DFT-PBEsol gives SrCaP4 in C2 (remark: doubtful: the k-mesh, or the interpolation on it, may be too coarse) a mean density of states in a window of roughly ±0.2 eV centred on E$_{F}$ of 0.273 states/eV per atom.

HSE06+D3(BJ) predicts that C$_{4}$H$_{10}$Br$_{2}$CuN$_{10}$ in P$\bar{1}$ has a ΔH$_{f}$ of -0.09 eV/atom.

DFT-PBEsol gives Ti$_{2}$Cr in I4/mmm (+3% isotropic strain within the (001) plane) a volume per atom of 15.0 Å^3/atom.

MACE-MPA-0 (machine-learned potential) predicts that ZnCu$_{2}$SiTe$_{3}$S in Pc has a frequency of the lowest Γ-point optical mode (negative values denote imaginary frequencies) of 45.07 cm-1.

DFT-HSE06 predicts that NiCuIr in Imma (external pressure of 4.5 GPa) has a calculated E$_{g}$ of 0.00 eV.

DFT-r2SCAN gives Sr$_{2}$Ca$_{2}$AsBiO in I4mm (-1.5% isotropic strain within the (110) plane) a strong-absorption onset (α = 10 μm⁻¹) of 2.388 eV, an optical reflectance for 589 nm light of 27.99 %, a n(589 nm) of 3.231, a n(193 nm) of 1.361 and a 193 nm extinction coefficient of 1.884.

PET-MAD-S 1.6 (machine-learned potential) predicts that InSeS in P2$_{1}$/c has a ΔH$_{f}$ of -0.54 eV/atom.

DFT-r2SCAN gives stannite Cu2HgSnTe4 (uniaxial [001] strain of -2.4%) a volume per atom of 30.1 Å^3/atom.